{"formula": "CuMnVO4", "sg": "Cmcm", "xc": "r2SCAN+U", "largest atom-resolved magnetic moment [Bohr magnetons]": 4.22, "magnetisation μ_0M [T]": 0.00, "energy by which FM order is favored over the best competing order [meV per magnetic atom]": -7}
{"formula": "SrSnAs2", "sg": "C2/c", "xc": "r2SCANh", "computed band-gap energy [eV]": 1.37}
{"formula": "hexagonal Na₂Se₂", "sg": "P6₃/mmc, #194", "xc": "the study of doping limits (r2SCAN+rVV10, against HSE06's band edges)", "p-type doping limit relative to the valence band maximum [eV]": -0.52}
{"formula": "tetragonal Mg₂₉In₂Te₃₂ (101)", "sg": "P-42m, #111", "xc": "r2SCAN+rVV10", "remark": "may be polar", "surface energy [J/m^2]": 0.48}